Computed values

Y<sub>11</sub>Mg<sub>9</sub>Ni<sub>4</sub> [Cmmm] by r²SCAN -> volume 24.5 Å^3/atom
SrMn<sub>4</sub>O<sub>8</sub> [C2/m] by r²SCAN (remark: without scattering by spins) -> r2SCAN-BTE κ<sub>l</sub> ∥ a at 300 K 8.29 W/m·K, lattice contribution to the thermal conductivity along b at 300 K (Boltzmann transport, r2SCAN meta-GGA) 15.10 W/m·K, κ<sub>L</sub>,c(300 K) from DFT (r2SCAN) + phonon BTE 6.08 W/m·K, κ<sub>L</sub> (avg., isotopically pure, 300 K, r2SCAN-BTE) 9.44 W/m·K, phonon thermal conductivity κ<sub>ph</sub> in the direction where it is highest, from the Boltzmann equation with r2SCAN at 300 K 15.10 W/m·K
Mg<sub>2</sub>ZnO<sub>3</sub> [P-3m1], temperature: 300, mass of: Zn, mass: 24.3 by Boltzmann equation in r2SCAN+rVV10, with Zn's mass set to 24.3 -> orientation-averaged phonon thermal conductivity at 300 K from the Boltzmann transport equation using r²SCAN and a modified mass for one element 26.23 W/m·K, lattice thermal conductivity along the most conductive direction at 300 K (BTE, r2SCAN, atomic mass of one element changed) 27.86 W/m·K, r2SCAN BTE phonon thermal conductivity κ<sub>ph</sub> in the direction of poorest heat conduction at 300 K, with one element assigned a different mass 22.96 W/m·K, κ<sub>L</sub>,max/κ<sub>L</sub>,min at 300 K (r²SCAN, BTE, mass of one element modified) 1.21, orientationally averaged lattice thermal conductivity κ<sub>l</sub> at 300 K with monoisotopic elements and mass substitution on one species (Peierls–Boltzmann equation, r2SCAN) 27.86 W/m·K, mean phonon Γ/ω at 300 K (r2SCAN BTE, atomic mass of one species altered) 1.21 %
YGeH [Cmcm] by r²SCAN -> volume 15.6 Å^3/atom
Li<sub>2</sub>PdH<sub>2</sub> [I4/mmm] by r²SCAN -> total magnetic moment per atom 0.00 μ_B/atom
BaLaCuTe<sub>3</sub> [Pnma] by DD-RSH-CAM with spin-orbit coupling -> calculated band-gap energy 1.35 eV
KTa<sub>2</sub>Te<sub>4</sub> [C2/m], wavelength: 1550, thickness: 10 by r2SCAN, from the optical spectrum -> Drude plasma frequency 1.67 eV
Ti<sub>3</sub>V<sub>3</sub>Si<sub>2</sub>B [P-62m] by r²SCAN -> E<sub>f</sub> -0.66 eV atom⁻¹
IrCu<sub>3</sub> [Pnma] by r²SCAN -> transport spin polarisation P<sub>t</sub> (negative for minority spin) 0.00 %, smallest principal plasma frequency 2.72 eV, max. eigenvalue of the ω<sub>p</sub> tensor 4.07 eV, ρλ product 17.2 10⁻¹⁶ Ω m², ρ × λ (best axis) 14.9 10⁻¹⁶ Ω m², ρ<sub>0λ</sub> along the worst transport axis 23.8 10⁻¹⁶ Ω m²
calcium thioaluminate (CaAl<sub>2</sub>S<sub>4</sub>) [R-3m] by ensemble Monte Carlo (on r2SCAN's valleys corrected by HSE06) (remark: still rising where the simulation ends) -> maximum electron drift velocity 1.364 10⁷ cm/s
ordered Hf<sub>0.5</sub>Zr<sub>0.5</sub>N [R-3m] by r²SCAN -> modulus of rigidity 161 GPa, elastic modulus (E) 404 GPa
GeIBr [P3m1] by HSE -> valence-band DOS effective mass m<sub>d</sub>* from HSE06 2.52 m0, valence-band N<sub>v</sub>*K* at the HSE06 level 3.1, HSE06 hole effective mass along the lightest direction 1.07 m0, maximum effective mass of holes over all directions with the HSE06 hybrid functional 1.24 m0, HSE06 minimum direct VB1–VB2 splitting near the VBM 0.69 eV, assured p-type complexity factor at the HSE06 level 3.1
full-Heusler Co<sub>2</sub>MnSi by GGA-PBEsol -> intrinsic (phonon-limited) resistivity along the easy transport direction at 300 K 10.57 micro-ohm cm, average phonon-limited current spin polarization 100 %, magnitude of the mean spin polarization P of the phonon-limited conductivity 100 %, largest phonon-limited transport spin polarisation along any direction 100 %
AgMgGaTe3 [Cc] by HSE -> calculated band-gap energy 1.56 eV
(1 3 1)-oriented Ca<sub>2</sub>Si<sub>3</sub> surface [Cmcm] by r²SCAN -> surface energy γ 0.60 J/m^2
Bi<sub>2</sub>FeO<sub>6</sub> [C2/c] by r²SCAN -> calculated band-gap energy 0.97 eV